First-principles data

Sn2GeSi9 [P3m1] by AM05 → theoretical band gap 0.0 eV
CaPt2GaGe [I4mm] by GGA-PBEsol → volume 18 A^3/atom
LiCd2GaSe4 [I-4] by GGA-PBEsol → bulk modulus K 45 GPa
BaSeCl [Immm] by GGA-PBEsol (remark: without LO-TO splitting) → highest-frequency Γ mode without LO–TO splitting 261 cm⁻¹
Ti3Mo2Al [P4/mmm] by DFT-LDA → volume 15 A^3/atom
W2NiAl3 [R-3m], using the Ta2NiAl3 cell parameters by r2SCAN meta-GGA (remark: doubtful) → min. optical phonon freq. at Γ (imag. as negative) 94.00 cm⁻¹
SnSi5N8 [Pm] by r2SCAN meta-GGA → static k value 9
In4Al3P4As3 [R3m] by r2SCAN meta-GGA → E_form -0.5 eV atom⁻¹